Calculated properties

Formula  Symmetry  Case  Functional  Density of states N(E) averaged over approximately E_F ± 0.4 eV [states/eV per atom]
tetragonal Hf2Al  I4/mcm, tetragonal  -  RPBE  0.976
rutile-type IrO2  -  neutral point defect v_O, 24-atom cell  DFT (r2SCAN)  0.467
hexagonal ordered Sn0.25Ge0.75  P63mc, hexagonal  -  DFT-PBEsol  0.098
trigonal Ga3N2P  P3m1, trigonal  -  DFT (r2SCAN)  0.053
trigonal ScAgSn  P31m, trigonal  neutral point defect v_Sc, 27-atom cell  r2SCAN+D3(BJ)-ATM  0.373
hexagonal TaNb2N3  P-6m2, hexagonal  point defect W_Ta, 1 in 4  DFT (LDA)  0.097
orthorhombic Ti3MoAl8  Imm2, orthorhombic  neutral point defect v_Al (site 1 of 8), 24-atom cell  DFT-PBEsol  0.538
HfTi4Se10  P-3m1  neutral Se vacancy (site 4 of 5), 45-atom cell  PBE+D3(BJ)  0.378
trigonal NbW2C2N  P3m1, trigonal  -  DFT (LDA)  0.194
TiV2H4  I41/a  -  DFT (r2SCAN)  0.490
monoclinic PtPdSi2  P21/m, monoclinic  -  DFT-PBEsol  0.263
monoclinic PdPTe  Cm, monoclinic  -  DFT-PBEsol  0.414